Simulation summary

Task: estimate the r2SCAN result for the rubidium vanadium telluride Rb3VTe4 [I-43m, no. 217].
Answer: density 4.01 g/cm³ and cohesive energy 2.90 eV/atom

Q: What does r2SCAN give for NaMn2SbSe [P4mm, no. 99]?
A: The largest altermagnetic splitting is 0.72 eV, the mean altermagnetic splitting is 0.262 eV and the lead of the best altermagnetic order over the best other is 0.0 meV per magnetic atom.

Task: estimate the PBE result for intermetallic NpOsIr [Imma, no. 74].
Answer: magnetic moment 1.08 μB per atom

Task: estimate the r²SCAN+U result for the rubidium copper manganese fluoride Rb2CuMnF6 [I4/mmm, no. 139].
Answer: density 4.59 g/cm³ and energy above competing phases -2 meV/atom

Task: estimate the PBE result for KAu2Al2 [I4/mmm].
Answer: volume 22.8 Å³ per atom

Task: estimate the r2SCAN result for Ni5Be4P [C2/m].
Answer: density 6.58 g/cm³, energy above competing phases 33 meV/atom, cohesive energy 4.62 eV/atom and states at Fermi level 0.48 per eV per atom

Q: What does r2SCAN give for cobalt metastannate [R-3, no. 148]?
A: The density is 6.61 g/cm³, the energy above competing phases is 88 meV/atom and the cohesive energy is 4.81 eV/atom.

Task: estimate the RPBE result for Li2BiFe3O8 [P4332] (compare: mixture).
Answer: volume in RPBE 12.04 Å³ per atom, formation energy in RPBE -1.191 eV per atom and largest moment on an atom in RPBE 3.67 μB